Simulation summary

PET-MAD-S 1.6 (machine-learned potential) run on Si4GeC3 (P3m1) (remark: doubtful: the cell and its end members may not have kept one structure) finished: SiC–SiGe mixing energy (P63mc endmembers as reference) = 291.0 meV/atom